Calculated properties

aqueous cleavage of the Si-Si bond of Si(OSiH3)(SiH3)(OH)-SiH3 (a cluster model of silicon with oxygen) by water, 3 additional explicit water molecules, pure water, associative mechanism by ωB97M-V/C-PCM//B3LYP-D4 (remark: this method missed its lab check) → ΔG of the reactant complex vs. separated reactants (25 °C) 20.0 kJ/mol, Gibbs free energy at 25 °C of adduct intermediate Int1 referenced to the infinitely separated reactants 93.9 kJ/mol, free energy of the second transition state (Si–Si bond breaking) with respect to the isolated reactants at 25 °C 97.6 kJ/mol, ΔG of the second intermediate vs. separated reactants (bond broken, new group bound to the center, 25 °C) 80.1 kJ/mol, free energy of the product complex with respect to the isolated reactants at 25 °C -99.2 kJ/mol